Simulation summary

[r2SCAN on HSE06 geometries] α-quartz SiO2 [P3221], Ge on Si's site next to Hf on Si's site, charge -1, spin 1/2, about C1 symmetry, nucleus: O with 1 Ge at 1.79 Å and 1 Hf at 1.92 Å, 1.79 Å from the atom with the most spin (remark: a lower, rearranged state exists; in a test radical the isotropic part was over 25% off the all-electron value): isotropic ¹⁷O HFCC = -12.0 MHz, ¹⁷O dipolar hyperfine coupling T (A∥ = a_iso + 2T) = -4.57 MHz
[r2SCAN+rVV10 on rescaled r2SCAN geometries] W [Pm-3n], S trapped at a vacancy, the lowest of the inequivalent W sites (remark: not checked against measurements): log10 of the vacancy concentration per host atom required to trap 50% of the S at 100 °C = -79.3, log10 of the vacancy concentration per host atom required to trap 50% of the S at 400 °C = -44.3, log10 of the vacancy concentration per host atom required to trap 50% of the S at 800 °C = -28.0
[harmonic transition-state theory on optB88-vdW//rev-vdW-DF2] elementary step Si2H6* → 2 SiH3* on a NbSi2(10-12) slab with Si termination and 7.8 CH3O/nm² precoverage, supercell area of 1.53 nm² (remark: the same calculation in rev-vdW-DF2 missed its lab check on clean surfaces' barriers; the surface itself rearranges; the layer rearranges into a higher form than its reference, and a lower one may exist; the barrier may be too low, as DFT didn't follow the whole path): log10(k_rev/s⁻¹) at 300 °C, per site at unit coverages = -4.5
[PBEsol on rescaled r2SCAN geometries] TiSi2 [Fddd], free-standing 0.62 nm thick (010) film, with a the shortest axis and c the longest, 9 atomic layers, both faces Si-terminated and cut 0.72 Å above the next Ti layer, with 4.9 O atoms/nm² adsorbed in an ordered layer on the top face: DOS(E_F) normalised by the number of atoms in the conductor = 0.386 states/(eV atom)
[HSE06 on r2SCAN geometries] amorphous oxide of Ga and Zn in the atomic ratio 2:1, Ga atom (bonded to 4 O; 3.63 Å from the defect) at an O vacancy (charge +2; the missing O was bonded to 2 Ga and 2 Zn; nearest metals Ga at 2.1 Å, Ga at 2.3 Å, Zn at 2.4 Å, Zn at 2.7 Å and Ga at 3.6 Å) (remark: such values missed their lab check; a learned potential made the glass): ⁷¹Ga C_Q = 21.8 MHz
[hybrid DFT (HSE06)] hexagonal gallium nitride, magnesium–vacancy defect pair (Mg(Ga)–V(Ga)), total spin moment of 1 μB in the +1 charge state and 0 μB in the 0 charge state (remark: such values missed their lab check): reorganization energy in charge state +1, from the optimized geometry of charge state 0 = 0.54 eV, Huang–Rhys factor for lattice relaxation after the charge-state change 0 → +1, evaluated in charge state +1 = 13, effective phonon energy at charge +1, +1/0 configuration coordinate = 34 meV, reorganization energy in charge state 0, from the optimized geometry of charge state +1 = 0.68 eV, Huang–Rhys factor for lattice relaxation after the charge-state change +1 → 0, evaluated in charge state 0 = 16, effective phonon energy at charge 0, +1/0 configuration coordinate = 37 meV
[r2SCAN+rVV10] ferroelectric Pca2_1 ZrO2(001) film sandwiched between Ti-terminated TiN(111) electrodes under short-circuit conditions, 8 cation planes thick, rock-salt TiN strained to fit the film, abrupt single-domain model, polarization counted from cubic fluorite, with 1/2 O removed and 1/2 F added for each outermost cation at its top interface, polarized away from the top interface (remark: not checked against measurements; a band edge is near the Fermi level in r2SCAN+rVV10, so carriers may spill into the film): out-of-plane polarization P_z of the film's central structure, evaluated at zero field with cubic fluorite as the reference = 47.5 μC/cm², electric displacement field at the center of the film = 46.1 μC/cm²
[harmonic transition-state theory on RPBE//rev-vdW-DF2] reaction Rh(EtCp)(cod)* → Rh(cod)* + (EtCp)* on Rh(111) precovered with 5.7 CO per nm², 1.57 nm² cell, cod: 1,5-cyclooctadiene (remark: the saddle is mainly another motion than the bond's breaking; may be too fast, as any rise to the separated fragments isn't counted): log10 of the forward rate constant in s⁻¹ at 200 °C = 10.2, log10 of the forward rate constant in s⁻¹ at 300 °C = 10.6, log10 of the forward rate constant in s⁻¹ at 400 °C = 10.9